* ZnGaInO$_4$ in P2/m, $\mathrm{Va_{In}}$-$\mathrm{Al_{Zn}}$ complex, Ga and Zn ordered in rows, charge -1, spin 1/2, on the In site with 6 O at a mean 2.19 Å, about Cs symmetry, nucleus: Ga with 5 O at 1.87 to 2.17 Å, 3.7 Å from the atom with the most spin, mean of 2 alike: HSE06 hybrid DFT (remark: the isotropic part lacks core polarization) principal ⁶⁹Ga hyperfine value (smallest in size) -2.09 MHz, principal ⁶⁹Ga hyperfine value (middle in size) -3.16 MHz, principal ⁶⁹Ga hyperfine value (largest in size) -3.26 MHz
* amorphous phase of In-Ga-Zn-O with 1:3:6 cation stoichiometry, Zn atom (bonded to 4 O; to 3 O without the defect; 3.42 Å from the defect) at an O vacancy (charge +2; the missing O was bonded to 1 Ga and 3 Zn; nearest metals Ga at 2.1 Å, Zn at 2.4 Å, Zn at 2.4 Å, Zn at 2.6 Å and Zn at 2.9 Å): r2SCAN meta-GGA (remark: such values missed their lab check; a learned potential made the glass; includes a lasting rearrangement of the glass) quadrupole coupling C_Q of ⁶⁷Zn 33.5 MHz, field-gradient asymmetry η 0.82
* 2H-MoS2 in P63/mmc, Ta on Mo's site: HSE06 hybrid DFT (remark: this method missed its lab check) highest stable charge 0.00 e, lowest stable charge -1 e
* Al in Fm-3m, freestanding [100]-oriented nanowire, 2.11 nm in diameter,, 88 atoms per unit cell, T = 300 K, transport along the wire axis: r2SCAN meta-GGA (remark: not checked against measurements; the k-mesh may miscount a channel) ballistic conductance (Fermi level shifted by -0.2 eV) 49.6 G₀, ballistic conductance (Fermi level shifted by -0.1 eV) 48.7 G₀, ballistic conductance (Fermi level shifted by +0.1 eV) 45.3 G₀, ballistic conductance (Fermi level shifted by +0.2 eV) 44.1 G₀
* the reaction BF2* → BF* + F* on Ru(0001): rev-vdW-DF2 F-B distance in the transition state (breaking bond) 2.12 Å, magnitude of the transition state's imaginary frequency (rigid slab) 262 cm-1, net Bader charge on the adsorbate in the transition state -0.47 e, zero-point correction to the forward barrier -0.05 eV
* Ru solute at the Σ5(210)[001] STGB in fcc Rh, areal solute density 1/0.81 nm⁻²: r2SCAN meta-GGA (remark: not checked against measurements; the host has moments that may be an artifact) free-surface segregation energy from a substitutional site in bulk Rh (negative if bound) (solute left where the cleavage finds it) 0.21 eV
* aqueous SiF3-OSi(OH)2F, before any attack on the bond shown by the dash: ωB97M-V/SMD//B3LYP-D4 Si-O Wiberg bond order (bond to the leaving group) 0.77, intrinsic atomic orbital charge on the central Si 2.17 e, intrinsic atomic orbital charge on the leaving O -1.03 e, HOMO energy -12.473 eV, LUMO energy (may be a diffuse state) 0.453 eV
* Cu in Fm-3m, isolated 0.76 nm thick (110) slab, thickness: 6 atomic layers, top-side adsorbate: ordered Cl at 5.5 atoms/nm², temperature: 300 K, transport direction: [1-10]: RPBE on rescaled r2SCAN geometries (remark: not checked against measurements) ballistic conductance per width (Fermi level shifted by -0.2 eV) 7.71 G₀/nm, ballistic conductance per width (Fermi level shifted by -0.1 eV) 7.73 G₀/nm, ballistic conductance per width (Fermi level shifted by +0.1 eV) 9.05 G₀/nm, ballistic conductance per width (Fermi level shifted by +0.2 eV) 9.14 G₀/nm
* η-Zn$_2$Mg, r²SCAN geometry: HSE06 + Boltzmann transport with a constant mean free path (remark: the same calculation in r2SCAN missed its lab check) apparent carrier density from the size of the mean Hall coefficient at 295 K 1.93 ×10²² cm⁻³, Hall mobility at 295 K per nm of mean free path 1.99 cm²/(V s)
* amorphous phase of Si$_2$N$_2$O, reaction Si-N + NH3 → Si-NH2 + H-N of one molecule with one Si-N bond, at one 1.87 Å bond picked for a low product, with the attacked Si bonded to 1 O and 3 N, and the leaving N to 3 Si at angles of 89° and 153° to the bond, at the transition state: r2SCAN+rVV10 (remark: a learned potential made the glass; the highest of 2 saddles) Bader charge of the attacked Si 3.12 e, Bader charge of the leaving N -2.14 e, Bader charge of the molecule's N -1.54 e, Bader charge of the transferred H 0.46 e
* crystalline InGaZnO$_4$ (R3m) at a substitutional Ta doping level of 3.1×10²¹/cm³ (In-site fraction 25%), crystalline, Ga and Zn in distinct layers, ordered neutral dopants, lattice constants fixed at pristine r2SCAN values, SOC neglected: LAK on r2SCAN geometries (remark: not checked against measurements) mean energy of the minority-spin Ta d level in the conduction band (above the valence band edge) 4.95 eV, bottom of the minority-spin Ta d level in the conduction band (above the valence band edge) 4.12 eV, top of the minority-spin Ta d level in the conduction band (above the valence band edge) 6.07 eV, filling of the minority-spin Ta d level in the conduction band 0.0 %, share on Ta of the minority-spin Ta d level in the conduction band 53 %
* amorphous phase of In-Ga-Zn-O with 5:1:3 cation stoichiometry, O atom (neighbours Ga at 1.86 Å (which has 4 O), In at 2.10 Å (5 O), In at 2.27 Å (6 O); 2.73 Å from the defect) at an O vacancy (charge +2; the missing O was bonded to 1 In, 1 Ga and 2 Zn; nearest metals Zn at 2.0 Å, Zn at 2.3 Å, In at 2.6 Å, Ga at 2.9 Å and Ga at 3.2 Å), smeared by 1 eV, energy axis anchored to the peak position measured for ZnO: LAK with a full core hole on r2SCAN geometries (remark: not checked against measurements; a learned potential made the glass; includes a lasting rearrangement of the glass) peak cross-section of the O K-edge absorption (1st of 4 peaks) 1.12 Mb, peak cross-section of the O K-edge absorption (2nd of 4 peaks) 0.78 Mb, peak cross-section of the O K-edge absorption (3rd of 4 peaks) 0.65 Mb, peak cross-section of the O K-edge absorption (4th of 4 peaks) 0.38 Mb